zinc-blende GaN [F-43m], neutral N vacancy, 32-atom cell by GGA-PBEsol (remark: doubtful) => net μ_spin per cell 0.400 μB, maximum atom-resolved spin moment 0.027 μB
MgCdTe2 [P-4m2], indium replacing cadmium, 12.5% In doping by GGA-PBE (remark: doubtful: the moment doesn't fit the electron count, so bands are partly filled on this k-mesh) => net μ_spin per cell 0.894 μB, maximum atom-resolved spin moment 0.142 μB
Al2NP [P3m1], germanium replacing phosphorus, 1/9 substitution by DFT-LDA (remark: doubtful: the moment doesn't fit the electron count, so bands are partly filled on this k-mesh) => net μ_spin per cell 0.653 μB, maximum atom-resolved spin moment 0.063 μB
SnSi3 [P-4m2], neutral silicon vacancy (next to 2 Si and 2 Sn), supercell of 32 atoms by r²SCAN (remark: doubtful: the moment doesn't fit the electron count, so bands are partly filled on this k-mesh) => net μ_spin per cell 1.154 μB, maximum atom-resolved spin moment 0.137 μB
Al6As5Sb [P3m1], germanium replacing arsenic (site 2 of 5), 1/20 substitution by GGA-PBE (remark: doubtful: the moment doesn't fit the electron count, so bands are partly filled on this k-mesh) => net μ_spin per cell 0.555 μB, maximum atom-resolved spin moment 0.042 μB
willemite-II Si3N4 [I-43d], neutral silicon vacancy, supercell of 28 atoms by GGA-PBEsol => net μ_spin per cell 4 μB, maximum atom-resolved spin moment 0.422 μB
BiSb3Te6 [Cm], neutral Sb vacancy (site 1 of 3), 30-atom cell by PBE+D3 (remark: doubtful: the moment doesn't fit the electron count, so bands are partly filled on this k-mesh) => net μ_spin per cell 0.797 μB, maximum atom-resolved spin moment 0.122 μB
FeSe [P63/mmc], arsenic replacing selenium, 25% As doping by GGA-PBEsol (remark: doubtful) => net μ_spin per cell 5.38 μB, maximum atom-resolved spin moment 1.483 μB
TiSiC2 [P3m1], N substituting for C (site 2 of 6), 1 in 24 by r²SCAN => net μ_spin per cell 0.996 μB, maximum atom-resolved spin moment 0.104 μB
Ti3VO8 [Cmmm], bismuth replacing titanium (site 1 of 2), 1/6 substitution by vdW-DF-cx => net μ_spin per cell 0.983 μB, maximum atom-resolved spin moment 0.833 μB
NaCrSSe [R3m], neutral sodium vacancy, supercell of 28 atoms by GGA-PBEsol => net μ_spin per cell 20 μB, maximum atom-resolved spin moment 3.302 μB
YSeH [P-6m2], N substituting for Se, 1 in 8 by GGA-PBE (remark: doubtful: the moment doesn't fit the electron count, so bands are partly filled on this k-mesh) => net μ_spin per cell 0.652 μB, maximum atom-resolved spin moment 0.320 μB
2H-MoSe2 [P63/mmc], neutral selenium antisite on the molybdenum site, supercell of 24 atoms by revTPSS (remark: doubtful: the moment doesn't fit the electron count, so bands are partly filled on this k-mesh) => net μ_spin per cell 0.608 μB, maximum atom-resolved spin moment 0.204 μB
HfSi7C8 [Pm], nitrogen replacing carbon (site 6 of 8), 3.12% N doping by HSE (remark: doubtful) => net μ_spin per cell 0.500 μB, maximum atom-resolved spin moment 0.018 μB
CdZnTe2 [P3m1], manganese replacing zinc, 11.1% Mn doping, +2% biaxial strain in the (0001) plane by GGA-PBE => net μ_spin per cell 5 μB, maximum atom-resolved spin moment 4.140 μB
K2PtF6 [P-3m1], oxygen replacing fluorine, 8.33% O doping by GGA-PBEsol => net μ_spin per cell 1 μB, maximum atom-resolved spin moment 0.381 μB
Cd2HgZnS4 [P3m1], silver replacing mercury, 1/4 substitution by HSE (remark: doubtful) => net μ_spin per cell 0.000 μB, maximum atom-resolved spin moment 0.000 μB
GeSi2N4 [P21/m], neutral nitrogen vacancy (site 2 of 4), supercell of 28 atoms by GGA-PBE (remark: doubtful) => net μ_spin per cell 0.499 μB, maximum atom-resolved spin moment 0.095 μB
GaAl3O6 [R3], neutral aluminum vacancy (site 1 of 3), supercell of 40 atoms by GGA-PBEsol => net μ_spin per cell 3 μB, maximum atom-resolved spin moment 0.345 μB
Mg3ZnO4 [P3m1], indium replacing zinc, 1/4 substitution by GGA-PBE (remark: doubtful) => net μ_spin per cell 0.117 μB, maximum atom-resolved spin moment 0.018 μB
Al12As9SbP2 [Pm], neutral arsenic vacancy (site 1 of 6), supercell of 24 atoms by LAK (remark: doubtful) => net μ_spin per cell 1 μB
ScYN2 [P3m1], cadmium replacing scandium (site 2 of 3), 1/9 substitution by GGA-PBE (remark: doubtful) => net μ_spin per cell 0.278 μB, maximum atom-resolved spin moment 0.019 μB
Cd5ZnSSe5 [P3m1], neutral zinc antisite on the selenium site (site 2 of 5), supercell of 36 atoms by PBE+D3(BJ) (remark: doubtful) => net μ_spin per cell 0.000 μB
W3MoS4Te4 [P3m1], neutral sulfur antisite on the tungsten site (site 2 of 3), supercell of 36 atoms by DFT-LDA (remark: doubtful) => net μ_spin per cell 0.001 μB
Li2In2SeS3 [C2], phosphorus replacing sulfur (site 2 of 2), 8.33% P doping by r²SCAN => net μ_spin per cell 1 μB, maximum atom-resolved spin moment 0.444 μB
MgScAlO4 [R3m], Pb substituting for Al, 1 in 4 by HSE (remark: doubtful) => net μ_spin per cell 1 μB
YSc5In2N8 [R3m], silicon replacing nitrogen (site 7 of 8), 1/24 substitution by GGA-PBE => net μ_spin per cell 0.995 μB, maximum atom-resolved spin moment 0.145 μB
NiAlF5 [C2/m], silicon replacing aluminum, 1/4 substitution by LDA+U => net μ_spin per cell 1 μB, maximum atom-resolved spin moment 1.868 μB
YScAlN3 [P3m1], neutral yttrium vacancy, supercell of 24 atoms by DFT-LDA (remark: doubtful) => net μ_spin per cell 0.225 μB, maximum atom-resolved spin moment 0.026 μB
Zr2TiGeO8 [Pmmm], nitrogen replacing oxygen (next to 2 Ge and 1 Zr), 1/24 substitution by DFT-LDA => net μ_spin per cell 1 μB, maximum atom-resolved spin moment 0.945 μB
LaCu2InO4 [C2/m], nitrogen replacing oxygen (2-fold site), (001) biaxial strain ε∥ = +2% (ordered-cell indexing), 12.5% N by GGA-PBE => net μ_spin per cell 1 μB, maximum atom-resolved spin moment 0.308 μB
GaAlP2 [R3m], neutral Al-on-P antisite (next to 1 Al and 3 Ga), 28-atom cell by GGA-PBEsol (remark: doubtful: the moment doesn't fit the electron count, so bands are partly filled on this k-mesh) => net μ_spin per cell 1.743 μB, maximum atom-resolved spin moment 0.154 μB